- tetragonal Lu2BiO2 (space group No. 139): r2SCAN permittivity at 633 nm (ε1) 0.12, permittivity at 633 nm (ε2) 0.53
- monoclinic ordered GeSe0.8S0.2 (space group No. 12): r2SCAN permittivity at 633 nm (ε1) 21, permittivity at 633 nm (ε2) 59
- cubic ScNi5 (space group No. 216): r2SCAN permittivity at 633 nm (ε1) -10, permittivity at 633 nm (ε2) 24
- hexagonal Nb3C2S (space group No. 194): r2SCAN permittivity at 633 nm (ε1) -15, permittivity at 633 nm (ε2) 24
- TaCoIr (space group P63/mmc): r2SCAN permittivity at 633 nm (ε1) 17, permittivity at 633 nm (ε2) 32
- ErAu (space group Pm-3m): r2SCAN permittivity at 633 nm (ε1) -5.6, permittivity at 633 nm (ε2) 5.3
- cubic TaNb6Sb (space group No. 200): r2SCAN permittivity at 633 nm (ε1) -4.2, permittivity at 633 nm (ε2) 28
- tetragonal Ni6PdAl (space group No. 123): r2SCAN permittivity at 633 nm (ε1) -12, permittivity at 633 nm (ε2) 21